{"compound": "CaYAg₆", "space_group": "C2/m", "method": "r²SCAN", "computed energy gap [eV]": 0.00}